Simulation summary

GGA-PBEsol predicts that a neutral vacancy on the vanadium sublattice (next to 6 S) in W2V2S7Se (space group P3m1, #156) (supercell size: 36 atoms) (remark: doubtful) has a spin polarization near the Fermi level of -3.87 % and a total spin moment per cell of 2.431 Bohr magnetons.
GGA-PBEsol predicts that Ca6Pd5Ag (space group Cmmm, #65) (remark: without LO-TO splitting) has an ω_max(Γ) of 244 1/cm.
r²SCAN predicts that Cu2HgSiSe2Te2(110) (space group Fmm2, #42) (film thickness 11.8 Å) has an average nearest-neighbor distance of 2.425 angstrom, a film thickness (nucleus to nucleus) of 11.72 angstrom and a shortest interatomic contact of 2.238 angstrom.
GGA-PBEsol gives MnNi5 (space group Cmmm, #65) a lowest zone-center optical phonon frequency (negative if imaginary) of 192.3 1/cm.
r²SCAN predicts that Fe3Co2Ni3(110) (space group P4mm, #99) (film thickness 6.9 Å) has a magnetic moment per atom of 1.87 Bohr magnetons per atom.
HISS predicts that KSr2RuO5(100) (space group Immm, #71) (film thickness 7.7 Å) (remark: not the ground state) has a magnetic moment per atom of 0.33 Bohr magnetons per atom.
HSE gives a Pb-for-Al substitution (site 2 of 2) in InAl2B2As5 (space group Cm, #8) (1 out of 6) a calculated energy of the lowest unoccupied state relative to the highest occupied state of 0.000 eV.
SevenNet-l3i5 (machine-learned potential) gives Sn substituting for As in BeZnGe2As4 (space group I-42m) (1 in 16) a ΔE_sub of 0.93 eV.
r²SCAN+rVV10 predicts that a neutral Sr vacancy in SrRuFeGe2 (space group I-4m2) (25-atom cell, from the pure elements) (remark: doubtful: it includes the strain energy of another functional's geometry) has a formation energy E_f of 3.58 eV.
GGA-PBEsol gives a neutral S-on-Se antisite in AgIn5S4Se4 (space group P-42m, #111) (supercell size: 28 atoms) a calculated largest energy gap near the Fermi level of 0.221 eV and a calculated energy of the lowest unoccupied state relative to the highest occupied state of 0.221 eV.
r²SCAN gives K2CdO2(010) (space group Pbcn, #60) (film thickness 12.3 Å) a conduction band minimum below the vacuum level of 1.97 eV.
r²SCAN predicts that a Rb-for-Cs substitution in CsAgCl3 (space group I4/mmm, #139) (1 out of 6) (remark: doubtful: the cell, or its vacuum, may be too small for this result) has a ⟨dNN⟩ (dopant site, 12-fold coordination) of 3.626 angstrom.